{"formula": "monoclinic Zr8N3O2(110) slab", "sg": "C2/m, No. 12", "case": "11.0 Å thick film", "xc": "r2SCAN+D3(BJ)-ATM", "surface energy γ [J/m^2]": 2.12}
{"formula": "hexagonal TiS (titanium(II) sulfide)", "sg": "P-6m2, No. 187", "xc": "r2SCAN+rVV10+SOC", "average DOS within approximately ±0.4 eV of the Fermi level [states/eV per atom]": 0.268}
{"formula": "trigonal YGaN2", "sg": "P3m1, No. 156", "xc": "vdW-DF", "remark": "doubtful: it includes the strain energy of another functional's geometry", "heat of formation [eV/atom]": -1.02}
{"formula": "orthorhombic Nb5Ge(010) slab", "sg": "Cmmm, No. 65", "case": "20.3 Å thick film", "xc": "HSE06", "vacuum work function [eV]": 4.97}
{"formula": "tetragonal CoGa4Al", "sg": "I4/mcm, No. 140", "case": "neutral Ga on the Al site, supercell of 24 atoms", "xc": "r²SCAN", "average outward displacement of the defect's nearest neighbors [angstrom]": -0.002, "largest displacement magnitude among host-lattice atoms [angstrom]": 0.022}
{"formula": "orthorhombic MgZn2S2Se", "sg": "Imm2, No. 44", "xc": "SOGGA", "heat of formation [eV/atom]": -0.88}
{"formula": "monoclinic CdHg2Zn2Te5", "sg": "C2, No. 5", "xc": "Stillinger-Weber (force field)", "bulk modulus B [GPa]": 47}
{"formula": "trigonal Hf3Ta2NbC6", "sg": "P-3m1, No. 164", "xc": "PBEsol", "average DOS within approximately ±0.4 eV of the Fermi level [states/eV per atom]": 0.277}
{"formula": "W2TiSi2C5", "sg": "P3m1", "case": "Sb substituting for Si (site 2 of 2), 1 in 8", "xc": "PBEsol", "substitutional energy [eV]": 2.57}
{"formula": "AgAl", "sg": "C2/m", "case": "neutral O interstitial, 24-atom cell, Ag-rich", "xc": "HSE06", "remark": "doubtful: it includes the strain energy of another functional's geometry", "energy of formation [eV]": -3.40}
{"formula": "La6RhCo2", "sg": "P-31m", "case": "(10-10) surface, 12.1 Å film", "xc": "r²SCAN", "surface energy γ [J/m^2]": 0.92}
{"formula": "monoclinic Zr4CoNiPt2", "sg": "Pm, No. 6", "xc": "MACE-MPA-0 (machine-learned potential)", "bulk modulus B [GPa]": 141}
{"formula": "tetragonal Ta2Mo3", "sg": "P4/mmm, No. 123", "case": "Nb at the Mo position (site 2 of 4), 8.33% Nb-doped", "xc": "PBEsol", "average DOS within approximately ±0.4 eV of the Fermi level [states/eV per atom]": 0.669}
{"formula": "tetragonal SrRhZn(100) slab", "sg": "P4/nmm, No. 129", "case": "6.7 Å thick film", "xc": "r2SCAN+rVV10+SOC", "average DOS within approximately ±0.2 eV of the Fermi level [states/eV per atom]": 0.368}
{"formula": "tetragonal CaPtSiGe2", "sg": "I4mm, No. 107", "xc": "HSE06", "calculated electronic band gap [eV]": 0.00}
{"formula": "monoclinic VAu", "sg": "P2_1/m, No. 11", "xc": "PBEsol+DMFT", "maximum long-time d-shell magnetic moment in the paramagnetic phase [μB]": 0.361, "largest instantaneous d-electron local moment [μB]": 1.958, "effective mass enhancement": 1.330}
{"formula": "monoclinic TaMoCuAl8", "sg": "Cm, No. 8", "case": "neutral Cu on the Al site (next to 8 Al, 1 Mo and 3 Ta), 33-atom cell, chemical potentials of the pure elements", "xc": "r2SCAN-L", "remark": "doubtful: it includes the strain energy of another functional's geometry", "energy of formation [eV]": 0.57}
{"formula": "orthorhombic Ba2LiCuAs2", "sg": "Amm2, No. 38", "xc": "HSE06", "heat of formation [eV/atom]": -0.92}
{"formula": "monoclinic Ag5Al6", "sg": "C2/m, No. 12", "case": "Cd at the Al position (next to 2 Ag and 10 Al), on 1 of 18 sublattice sites", "xc": "LDA", "average DOS within approximately ±0.4 eV of the Fermi level [states/eV per atom]": 0.312}
{"formula": "trigonal HfZr2C2N", "sg": "P3m1, No. 156", "xc": "r²SCAN", "lattice constant a [angstrom]": 3.288, "unit-cell parameter c [angstrom]": 8.064}
{"formula": "orthorhombic BaMo2F8", "sg": "Immm, No. 71", "xc": "r2SCAN+D3(BJ)", "remark": "not the ground state; doubtful", "harmonic mean of the directional hole effective masses [m_0]": 2.741}
{"formula": "orthorhombic AgCu5(010) slab", "sg": "Amm2, No. 38", "case": "3.9 Å thick film", "xc": "HSE06", "remark": "doubtful: it includes the strain energy of another functional's geometry", "surface energy γ [J/m^2]": 1.26}
{"formula": "rock-salt InSe", "sg": "Fm-3m", "case": "Gd substituting for In, 1 in 16", "xc": "HSE03", "total spin moment ms of the cell [μB]": 7.386, "maximum local spin moment [μB]": 6.898}
{"formula": "hexagonal Hf6RuAl2", "sg": "P-62m, No. 189", "case": "neutral Ru on the Hf site (13-fold site), supercell of 27 atoms", "xc": "LAK", "average DOS within approximately ±0.4 eV of the Fermi level [states/eV per atom]": 0.789}
{"formula": "cubic MnRh2Ga(110) slab", "sg": "Fm-3m, No. 225", "case": "8.4 Å thick film", "xc": "PBEsol+DMFT", "maximum long-time d-shell magnetic moment in the paramagnetic phase [μB]": 4.090, "largest instantaneous d-electron local moment [μB]": 4.174}
{"formula": "triclinic ZnVO3(001) slab", "sg": "P-1, No. 2", "case": "19.9 Å thick film", "xc": "vdW-DF-C09", "remark": "doubtful: it includes the strain energy of another functional's geometry", "surface energy γ [J/m^2]": 0.66}
{"formula": "tetragonal Sc4GeS3(100) slab", "sg": "I4/mmm, No. 139", "case": "10.5 Å thick film", "xc": "HSE06", "average DOS within approximately ±0.2 eV of the Fermi level [states/eV per atom]": 0.247}
{"formula": "hexagonal Ag3Sn(0001) slab", "sg": "P6_3/mmc, No. 194", "case": "4.7 Å thick film", "xc": "WC", "remark": "doubtful: the k-mesh, or the interpolation on it, may be too coarse", "average DOS within approximately ±0.2 eV of the Fermi level [states/eV per atom]": 0.453}
{"formula": "Hf5Te8", "sg": "C2/m", "xc": "vdW-DF2", "average DOS within approximately ±0.4 eV of the Fermi level [states/eV per atom]": 0.510}
{"formula": "monoclinic RhNbO4(010) slab", "sg": "P2/c, No. 13", "case": "5.7 Å thick film", "xc": "HSE06", "CBM depth below vacuum [eV]": 5.33}
{"formula": "MnCu3Al4", "sg": "P4/mmm", "case": "(110) surface, 4.1 Å film", "xc": "PBEsol", "remark": "doubtful", "degree of spin polarisation around EF [%]": -23.49}
{"formula": "rhombohedral Sc3Al3WO12", "sg": "R3, No. 146", "case": "neutral Al vacancy defect, 38-atom cell, chemical potentials of the pure elements", "xc": "r²SCAN", "energy of formation [eV]": 10.28}